Formula  Symmetry  Theory  Bulk modulus [GPa]
EuZnSn intermetallic  P6_3/mmc, no. 194  r2SCAN  43